First-principles data

formula & space group & case & method & remark & result & measured \\
\hline
KCuTe & No. 194 & - & HSE06 hybrid DFT & - & energy of formation -0.76 eV/atom & - \\
Hf3GeO8 & No. 121 & - & Slack's formula on r2SCAN's elastic constants & - & lattice thermal conductivity at 300 K by Slack's formula 1.51 W/(m K) & - \\
CsO3 & P21/c & - & HSE06 hybrid DFT & - & calculated band gap 3.29 eV & - \\
Ca2VO3 & No. 164 & - & r2SCAN+U & - & free path beyond which half of the heat is carried at 300 K by the Boltzmann equation in r2SCAN+U 33.2 nm; share of the heat-carrying phonons' scattering that is by four-phonon collisions at 300 K by the Boltzmann equation in r2SCAN+U 7.0 % & - \\
tin(II) orthophosphate & No. 14 & - & r2SCAN meta-GGA & - & bulk modulus 16 GPa & - \\
scheelite-type strontium molybdate(VI) & - & - & r2SCAN meta-GGA & - & lattice thermal conductivity in its best direction at 300 K by the Boltzmann equation in r2SCAN 3.89 W/(m K); rise in the lattice thermal conductivity in r2SCAN at 300 K with one isotope of each element 1.38 % & - \\
Ba3In2O5Te & No. 123 & - & r2SCAN meta-GGA & - & density 6.48 g/cm³; energy above competing phases -8 meV/atom; cohesive energy 4.77 eV/atom & - \\
moganite (SiO2) & C2/c & - & r2SCAN+rVV10 & - & energy of formation -3.05 eV/atom & SiO2 (alpha quartz, P3121): formation enthalpy = -910.94 kJ/mol, or -3.1471 eV/atom \\
cubic Laves phase TiCr2 & - & - & isotropic Eliashberg theory in r2SCAN & - & superconducting temperature by isotropic Eliashberg theory in r2SCAN, with any correction for spin-orbit coupling 0.0 K & - \\
chalcopyrite magnesium germanium diarsenide & - & temperature: 300, mass of: Mg, mass: 72.6 & Boltzmann equation in r2SCAN, with Mg's mass set to 72.6 & - & share of the lattice thermal conductivity that is tunnelling between modes at 300 K by the Boltzmann equation in r2SCAN, with one element's mass changed 1.22 %; share of the heat-carrying phonons' scattering that is by four-phonon collisions at 300 K by the Boltzmann equation in r2SCAN, with one element's mass changed 8.7 %; free path beyond which half of the heat is carried at 300 K by the Boltzmann equation in r2SCAN, with one element's mass changed 162.3 nm; lattice thermal conductivity along a at 300 K by the Boltzmann equation in r2SCAN, with one element's mass changed 11.87 W/(m K); lattice thermal conductivity along b at 300 K by the Boltzmann equation in r2SCAN, with one element's mass changed 11.87 W/(m K); lattice thermal conductivity along c at 300 K by the Boltzmann equation in r2SCAN, with one element's mass changed 12.15 W/(m K) & - \\
Ca6VO8 & Fm-3m & - & r2SCAN meta-GGA & the magnetic order is undecided & net moment 0.00 μB/atom & - \\
BaCu2O2 & I41/amd & - & DD-r2SCANH with spin-orbit coupling & - & excess of the least direct gap over the band gap by DD-r2SCANH 0.00 eV & - \\
BaSbO2Br & No. 63 & (0 1 0)-oriented surface & r2SCAN+rVV10 & - & surface energy 0.48 J/m2 & - \\
CaZn2Ge2 & No. 139 & (1 0 3)-oriented surface & r2SCAN+rVV10 & - & work function 4.08 eV & - \\
delta′-dititanium nitride & No. 141 & (1 0 0)-oriented surface & r2SCAN meta-GGA & - & surface energy 2.04 J/m2 & - \\
zirconium monoboride & No. 166 & - & r2SCAN+D4 & - & net moment 0.00 μB/atom & - \\
In2Se5 & No. 15 & - & HSE06+D3 & - & energy of formation -0.43 eV/atom & - \\
ordered Sn0.25Si0.75 & No. 115 & (1 1 0)-oriented surface & r2SCAN meta-GGA & - & surface energy 1.09 J/m2 & - \\
Sc4Rh7As6 & No. 229 & - & phonons alone in r2SCAN, at 300 K & - & mean free path of electrons at 300 K in r2SCAN, with any correction for spin-orbit coupling 3.6 nm; phonon-limited resistivity at 300 K 62.72 μΩ cm & - \\
DyAlCO & P63mc & - & r2SCAN meta-GGA & - & shear modulus 108 GPa; Young's modulus 267 GPa & - \\
Mn3MoO6 & R-3 & - & r2SCAN+U & - & volume 11.8 Å³/atom & - \\
PtSi3P2 & No. 1 & (-1 1 1)-oriented surface & r2SCAN meta-GGA & may be polar & surface energy 1.39 J/m2 & - \\
Hf4C3O & R-3m & (0001) surface & r2SCAN meta-GGA & - & surface energy 1.03 J/m2 & - \\
Hf2Sn & Pnma & - & r2SCAN+rVV10 & - & energy of formation -0.40 eV/atom & - \\